- Y2Ir2ZnAl (space group Ibam): r²SCAN Y 4d PDOS at E_F (states/eV/Y atom) 0.60, Ir 5d PDOS at E_F (states/eV/Ir atom) 0.37, Zn 3d PDOS at E_F (states/eV/Zn atom) 0.011, Al 3p PDOS at E_F (states/eV/Al atom) 0.52
- SrHfWO6 (space group P-31c): r2SCAN shifted to the HSE06 gap direct absorption edge (α = 1 μm⁻¹) 5.17 eV, theoretical absorption onset energy minus bandgap 0.14 eV, direct absorption edge (α = 10 μm⁻¹) 5.31 eV, direct absorption coefficient at 589 nm 0.00 per μm, ideal solar cell efficiency η (thickness L = 0.5 μm, direct absorption) 0.0 %